First-principles data

1. gaseous WO2(OiPr)2, name: diisopropoxodioxotungsten: ωB97M-V//ωB97X-D3(BJ) weight of O-centered 2p orbitals in the vertical-ionization hole orbital 97 %, RMS radius of the orbital vacated by vertical ionization 1.7 Å
2. gaseous SiH3(OiPr), name: isopropoxysilane: ωB97M-V//ωB97X-D3(BJ) weight of O-centered 2p orbitals in the vertical-ionization hole orbital 57 %, weight of H-centered 1s orbitals in the vertical-ionization hole orbital 21 %, weight of C-centered 2p orbitals in the vertical-ionization hole orbital 18 %, RMS radius of the orbital vacated by vertical ionization 1.8 Å
3. gaseous Ga(OEt)3, name: triethoxogallium: ωB97M-V//ωB97X-D3(BJ) weight of O-centered 2p orbitals in the vertical-ionization hole orbital 74 %, weight of C-centered 2p orbitals in the vertical-ionization hole orbital 14 %, weight of H-centered 1s orbitals in the vertical-ionization hole orbital 8 %, RMS radius of the orbital vacated by vertical ionization 1.9 Å
4. gaseous BuPO3H2, name: butylphosphonic acid: ωB97M-V//ωB97X-D3(BJ) weight of O-centered 2p orbitals in the vertical-ionization hole orbital 71 %, weight of C-centered 2p orbitals in the vertical-ionization hole orbital 20 %, RMS radius of the orbital vacated by vertical ionization 1.8 Å